Simulation summary

GeSc3Se2 [Immm, #71], +3% strain applied along the [100] axis by TM => volume 20.6 Å³ per atom
O8Rb2Se2Sr [R-3m, #166] by PBEsol => elastic constant C44 19.00 GPa, Poisson's ratio (Hill average) 0.305, longitudinal speed of sound in a polycrystal 3.759 km/s, transverse speed of sound in a polycrystal 1.991 km/s, elastic Debye temperature 262.5 K
TiSi2-type Al2Ru, P = 8 GPa by LDA (remark: without LO-TO splitting) => top optical phonon 501 cm⁻¹
NiPtTe4 [C2/m, #12] by rVV10 => volume 25.4 Å³ per atom
CdPb3STe3 [Pmmm, #47] by HSE06 (remark: doubtful: the cell and its end members may not have kept one structure) => energy of mixing from Pb3CdS4 and Pb3CdTe4 in the Pmmm structure 20.32 meV/atom
ordered Sn0.2Ge0.8 [Imma, #74], biaxially strained by +2.4% in the (100) plane, cell otherwise fixed by vdW-DF-cx => density of states within about 0.2 eV of the Fermi level 0.076 states/eV per atom
L12 NiPt3 [Pm-3m, #221] by LDA => lowest optical phonon at the zone centre (negative if imaginary) 125.6 cm⁻¹
CuGaZn2 [P6_3/mmc, #194] by PBEsol (remark: without LO-TO splitting) => top optical phonon 230 cm⁻¹
NiPdTi5V [Pmm2, #25], (100) in-plane biaxial strain of +1.5% by PET-OMat-S (machine-learned potential) => volume 15.4 Å³ per atom
AgSc2Zn [P4/mmm, #123] by r²SCAN => energy of formation -0.36 eV per atom
Al5Ni4Ru [P4/mmm, #123] by PBEsol => lowest optical phonon at the zone centre (negative if imaginary) 92.95 cm⁻¹, resistivity from phonons at 300 K (in the basal plane) 8.778 μΩ cm, resistivity from phonons at 300 K (along c) 11.85 μΩ cm, electron-phonon coupling constant λ 0.240, electrons' mean free path at 300 K 13.10 nm
Ge3Si2C [Imm2] by HSE06 => volume 17.6 Å³ per atom
ordered Na0.25Li0.75Cl0.5I0.5 [C2, #5] by HSE06 => calculated smallest direct gap 5.247 eV
BaLi2O4Ti [I-42m, #121] by HSE06+BSE => binding energy of the lowest direct exciton 1.562 eV, energy of the lowest bright exciton 5.021 eV, refractive index at 589 nm with excitons 1.977
Br2Cl4K2Mn [I4/mmm, #139], (001) in-plane biaxial strain of +2.4% by r²SCAN+rVV10 => largest spin moment on one atom 3.130 μB
NiPt5 [P4/mmm, #123] by PET-OMat-S (machine-learned potential) => lowest optical phonon at the zone centre (negative if imaginary) 52.68 cm⁻¹
Mg3Hg2Te5 [R3m] by r²SCAN+SOC (remark: doubtful: it includes the strain energy of another functional's geometry) => energy of formation -0.71 eV per atom
Ag2Au3Zn [P4/mmm, #123], using the Ag2Pd3Zn cell parameters by PBEsol => lowest optical phonon at the zone centre (negative if imaginary) 67.30 cm⁻¹
BaPd6Sn3Sr2 [C2/m, #12] by PET-MAD-S 1.6 (machine-learned potential) => shear modulus (Hill average) 25.33 GPa, Young's modulus (Hill average) 66.23 GPa, highest zone-centre vibration of the computed cell 195.0 cm⁻¹, energy of mixing from BaPd2Sn and SrPd2Sn in the R-3m structure 5.392 meV/atom, Poisson's ratio (Hill average) 0.307, longitudinal speed of sound in a polycrystal 3.521 km/s
O9SnSr3Ti2 [P-3m1, #164], -1.2% strain applied along the [11-20] axis by GW (G0W0 from r²SCAN) => calculated smallest direct gap 4.543 eV
moganite (O2Si), (010) in-plane biaxial strain of +0.5% by r²SCAN => longest distance from O to its first shell of neighbours 1.620 Å, strain normal to the (010) plane 0.057 %
ZrO2 [P42/nmc], at 15 GPa by r²SCAN => elastic constant C33 436.9 GPa, elastic constant C44 67.06 GPa, Poisson's ratio (Hill average) 0.313, longitudinal speed of sound in a polycrystal 7.987 km/s, transverse speed of sound in a polycrystal 4.167 km/s, elastic Debye temperature 632.6 K [experiment: ZrO2 (phase not stated) at ambient pressure: longitudinal speed of sound 7020 m/s (ceramic, sample density 5.70 g/cm3), transverse speed of sound 3660 m/s, or 3.66 km/s (ceramic, sample density 5.70 g/cm3); ZrO2 (tetragonal, P42/nmc) at ambient pressure: Poisson's ratio 0.32 (ceramic)]
BBaCaFO3 [P-6, #174] by LDA => lowest optical phonon at the zone centre (negative if imaginary) 107.5 cm⁻¹
Ge5Si [I-4m2, #119], biaxially strained by +1.6% in the (001) plane, cell otherwise fixed by r²SCAN => energy relative to the unstrained cell 5.517 meV/atom, mean in-plane stress, positive in tension 2.633 GPa
In [Pm-3n, #223] by PBEsol => density of states within about 0.2 eV of the Fermi level 0.460 states/eV per atom
LaYInCd [F-43m] by PBEsol => lowest optical phonon at the zone centre (negative if imaginary) 86.36 cm⁻¹
S5SeSr6 [C2/m, #12] by r²SCAN+D3(BJ)-ATM => energy of formation -2.53 eV per atom
Sr2PbO4-type Cd2O4Sn, (100) in-plane biaxial strain of -2.4% by HSE06 => calculated band gap 2.18 eV
HgNa2S4Si [I-42m, #121] by PBEsol (remark: without LO-TO splitting) => top optical phonon 525 cm⁻¹
Cu3Li2Ni3 [Fmmm, #69] by r²SCAN => energy of formation 0.06 eV per atom
In2S2Se2Zn [P1, #1], P = 6 GPa by PET-OMat-S+D3(BJ) (machine-learned potential) => volume 22.3 Å³ per atom
AsBaO8PZr [Cm, #8], (001) in-plane biaxial strain of -2.4% by r²SCAN => calculated band gap 4.78 eV